Q: What does CCSD(T)//ωB97X-D3(BJ) give for dissociative electron attachment to gas-phase B(O)H yielding BO⁻ + H (remark: not checked against measurements)?
A: The reaction threshold energy from thermochemistry at 0 K is 2.21 eV.

Task: estimate the CCSD(T)//ωB97X-D3(BJ) result for the gas-phase dissociative ionization e⁻ + MoO2MeCl → MoO2Cl + CH3⁺ + 2 e⁻ (remark: not checked against measurements; some of this molecule's thresholds have a large triples correction).
Answer: reaction threshold energy from thermochemistry at 0 K 12.78 eV

Q: What does r2SCAN-D4//ωB97X-D3(BJ) give for PbS(g) + e⁻ → Pb(g) + S⁻(g) (remark: not checked against measurements; an atom's spin-orbit lowering may be too small)?
A: The reaction threshold energy from thermochemistry at 0 K is 1.74 eV.

Q: What does PBE0-D3(BJ)//ωB97X-D3(BJ) give for the gas-phase dissociative ionization e⁻ + HfMeF2 → HfF2⁺ + CH3 + 2 e⁻ (remark: not checked against measurements)?
A: The reaction threshold energy from thermochemistry at 0 K is 10.68 eV.

Q: What does ωB97M-V//ωB97X-D3(BJ) give for the gas-phase dissociative electron attachment e⁻ + ScCl2(OMe) → ScCl2 + OCH3⁻ (remark: not checked against measurements; unsure, as CCSD(T) disagrees)?
A: The reaction threshold energy from thermochemistry at 0 K is 3.51 eV.

Task: estimate the PBE0-D3(BJ)//ωB97X-D3(BJ) result for the gas-phase dissociative ionization e⁻ + nBuNH2 → CH3CH2CH2CH2NH⁺ (rearranged) + H + 2 e⁻ (parent molecule: butylamine).
Answer: reaction threshold energy from thermochemistry at 0 K 9.24 eV

Task: estimate the r2SCAN-D4//ωB97X-D3(BJ) result for the fragmentation of gaseous Ir(SiH3)(CO)2 into Ir(CO)2 and SiH3⁻ upon electron capture (remark: not checked against measurements; includes a large, rough spin-orbit shift).
Answer: reaction threshold energy from thermochemistry at 0 K 1.59 eV

Task: estimate the ωB97M-V//ωB97X-D3(BJ) result for the gas-phase dissociative ionization e⁻ + IrOBr4 → IrOBr3 + Br⁺ + 2 e⁻ (remark: not checked against measurements).
Answer: reaction threshold energy from thermochemistry at 0 K 12.46 eV

Task: estimate the CCSD(T)//ωB97X-D3(BJ) result for the gas-phase ion-pair formation e⁻ + TiCpCl → TiCl⁺ + Cp⁻ + e⁻ (remark: not checked against measurements).
Answer: reaction threshold energy from thermochemistry at 0 K 10.07 eV

Task: estimate the PBE0-D3(BJ)//ωB97X-D3(BJ) result for the gas-phase dissociative ionization e⁻ + InH3(py) → InH2(py)⁺ + H + 2 e⁻ (py: pyridine) (remark: not checked against measurements).
Answer: reaction threshold energy from thermochemistry at 0 K 8.21 eV

Task: estimate the CCSD(T)//ωB97X-D3(BJ) result for dissociative electron attachment to gas-phase CH2FCN yielding CH2CN⁻ + F (parent molecule: fluoroacetonitrile) (remark: not checked against measurements).
Answer: reaction threshold energy from thermochemistry at 0 K 2.67 eV

Q: What does ωB97M-V//ωB97X-D3(BJ) give for the gas-phase dissociative electron attachment e⁻ + MoO2(NEtMe) → MoO(NEtMe)⁻ + O (remark: not checked against measurements)?
A: The reaction threshold energy from thermochemistry at 0 K is 5.64 eV.

Task: estimate the B2GP-PLYP-D3(BJ)//ωB97X-D3(BJ) result for dissociative electron attachment to gas-phase InCl(PH3) yielding In(PH3)⁻ + Cl (remark: not checked against measurements).
Answer: reaction threshold energy from thermochemistry at 0 K 4.20 eV

Task: estimate the CCSD(T)//ωB97X-D3(BJ) result for the electron-induced dipolar dissociation of gaseous TaCl3I into I⁻ and TaCl3⁺ (remark: not checked against measurements).
Answer: reaction threshold energy from thermochemistry at 0 K 7.48 eV

Q: What does PBE0-D3(BJ)//ωB97X-D3(BJ) give for the electron-induced dipolar dissociation of gaseous HfCl(NH2)3 into HfCl(NH2)2⁺ and NH2⁻ (remark: not checked against measurements)?
A: The reaction threshold energy from thermochemistry at 0 K is 10.37 eV.

Task: estimate the PBE0-D3(BJ)//ωB97X-D3(BJ) result for the gas-phase dissociative electron attachment e⁻ + BH(NEt2) → BH + NEt2⁻ (remark: not checked against measurements).
Answer: reaction threshold energy from thermochemistry at 0 K 4.26 eV